{"compound": "delafossite YCuO2", "space_group": "R-3m", "method": "RPA@r²SCAN", "remark": "doubtful: it includes the strain energy of another functional's geometry", "formation energy [eV/atom]": -2.65}
{"compound": "K2NiF4-type Ba2ZrO4", "system": "+3% [001] uniaxial strain", "method": "OFR2", "median energy of the optical transitions [eV]": 8.030, "energy relative to the unstrained cell [meV/atom]": 6.963, "uniaxial stress, positive in tension [GPa]": 4.465}